1. Cs2AgAuF6 (I4/mmm): DFT-PBEsol K0 32 GPa
2. NaHS (R3m), antimony dopant on a sulfur site (Sb(S)), 1 in every 12 substituted: PET-OMat-S (machine-learned potential) energy of substitution 3.09 eV
3. LiZnPO4 (I-4): DFT (LDA) (remark: doubtful: it includes the strain energy of another functional's geometry) ΔHf -2.37 eV atom⁻¹
4. Ba6IrO2 (C2/m), (010) surface, 4.4 Å film: DFT (r2SCAN) mean nearest-neighbour distance 2.483 angstrom, distance between the top and bottom atomic planes of the slab 3.053 angstrom, shortest interatomic contact 2.386 angstrom
5. 1T-HfS2 (P-3m1), Ir substituting for Hf, 1 in 9: rVV10 energy of substitution 4.77 eV
6. Pd2AgSb (Fm-3m), (110) facet, 9.1 Å slab: mBEEF E_vac − EF 4.67 eV
7. ScPd (Cmcm), (010) facet, 9.8 Å slab: DFT-PBEsol near-Fermi-level density of states (DOS, window half-width ≈ 0.2 eV) 0.719 states/eV per atom
8. ZrSnO4 (C2/c): DFT-PBEsol volume 11.4 Å^3/atom
9. Fe8Pt3Ni (Pmmm), neutral platinum vacancy (V(Pt)) (next to 10 Fe and 2 Ni), 48-atom supercell: r2SCAN+rVV10 near-Fermi-level density of states (DOS, window half-width ≈ 0.4 eV) 0.671 states/eV per atom, spin polarisation in the vicinity of the Fermi level -64.25 %, cell spin magnetic moment 103.1 μB, largest on-site spin moment 3.177 μB
10. MgO (P63mc), (11-20) facet, 8.1 Å slab: SCAN calculated direct band gap 3.489 eV [experiment: bulk MgO (NaCl type, Fm-3m): band gap = 8.0 eV]
11. HfVF6 (Fm-3m), chromium dopant on a vanadium site (Cr(V)), 1 in every 4 substituted: PBEsol+DMFT max. long-lived d moment (PM state) 3.924 μB, largest equal-time local magnetic moment of any d shell 3.943 μB
12. Ag4Zn (C2/m), Cu substituting for Zn, 1 in 7: hybrid DFT (HSE06) energy of substitution 0.29 eV
13. In3Se2 (R-3m), (10-11) facet, 7.0 Å slab: TM E_vac − EF 4.51 eV
14. KYTe2 (R-3m), antimony dopant on a tellurium site (Sb(Te)), 1 in every 14 substituted: DFT-PBEsol energy of substitution 2.22 eV
15. HfZrO (P3m1): MACE-MPA-0 (machine-learned potential) G_Hill 71.30 GPa, isotropic Young's modulus in the Voigt–Reuss–Hill (VRH) scheme 188.6 GPa, second-order elastic constant C11 287.3 GPa, second-order elastic constant C12 135.1 GPa, second-order elastic constant C13 127.3 GPa, second-order elastic constant C33 249.1 GPa
16. RbCdInIBr5 (P1): DFT-PBEsol ΔHf -1.15 eV atom⁻¹
17. BeZnS2 (Cm), (010) facet, 3.6 Å slab: HISS calculated direct band gap 5.258 eV
18. HfNb6AlC4 (P-6m2), neutral hafnium on the niobium site (Hf(Nb)) (site 2 of 3), 48-atom host supercell, chemical potentials taken from the elemental phases: r2SCAN-L (remark: doubtful: it includes the strain energy of another functional's geometry) defect formation energy -0.44 eV
19. CsRb3Ag2PAs (Pm): hybrid DFT (HSE06) calculated bandgap 1.65 eV
20. SrAu2SiSe4 (I222): vdW-DF2 calculated direct band gap 1.603 eV
21. Mg3ZnO4 (Cm), (010) facet, 6.6 Å slab: DFT (r2SCAN) calculated direct band gap 3.072 eV
22. WTiSiGe3 (C2), (100) facet, 10.5 Å slab: PET-MAD-S 1.6 (machine-learned potential) γ_surf 1.48 J m⁻²
23. CaIr2GaSi (P4/nmm), (100) facet, 8.2 Å slab: SCAN+rVV10 near-Fermi-level density of states (DOS, window half-width ≈ 0.2 eV) 0.422 states/eV per atom
24. B3Si (Imma): DFT-PBEsol ΔHf -0.04 eV atom⁻¹